Computed values

| Compound | Symmetry | Case | Method | Result |
|---|---|---|---|---|
| La3BO3N2 | Pnma | holes | HSE06 + spin-orbit coupling | absolute Seebeck coefficient S(T = 900 K) at doping level N = 1e+18 cm⁻³ 706 μV/K; absolute Seebeck coefficient S(T = 900 K) at doping level N = 1e+19 cm⁻³ 507 μV/K; absolute Seebeck coefficient S(T = 900 K) at doping level N = 1e+20 cm⁻³ 312 μV/K; absolute Seebeck coefficient S(T = 900 K) at doping level N = 1e+21 cm⁻³ 132 μV/K |
| BaO₅Ti₂ | C2 | p-type transport | HSE06 + spin-orbit coupling | absolute Seebeck coefficient S(T = 600 K) at doping level N = 1e+18 cm⁻³ 710 μV/K; absolute Seebeck coefficient S(T = 600 K) at doping level N = 1e+19 cm⁻³ 512 μV/K; absolute Seebeck coefficient S(T = 600 K) at doping level N = 1e+20 cm⁻³ 313 μV/K; absolute Seebeck coefficient S(T = 600 K) at doping level N = 1e+21 cm⁻³ 114 μV/K |